DFT results

* ordered NiGa₀.₈Al₀.₂(110) slab in No. 123, 4.1 Å slab: HSE06 work function Φ 4.81 eV
* MoRhP in No. 62, neutral P-on-Rh antisite (P_Rh), supercell of 24 atoms: r²SCAN+SOC N(E) within ~0.4 eV of E_F 0.542 states/eV per atom